Computed values

AM05 run on bcc elemental tin (remark: doubtful: it includes the strain energy of another functional's geometry) finished: total energy with respect to the diamond structure = 17.74 meV/atom